Calculated properties

AlNiP (P-6m2, #187), on the lattice of MgNiP
functional: PBEsol
net spin moment: 0.00 μ_B/atom